Computed values

Task: estimate the r2SCAN result for Sr2ZrO4 (space group Pbam, no. 55).
Answer: nearest neighbours (Zr–O) 2.07 Å and nearest neighbours (Sr–O) 2.49 Å

Task: estimate the r2SCAN result for LiHSeO3 (space group P212121).
Answer: nearest neighbours (H–O) 1.01 Å, nearest neighbours (Se–O) 1.66 Å and nearest neighbours (Li–O) 1.91 Å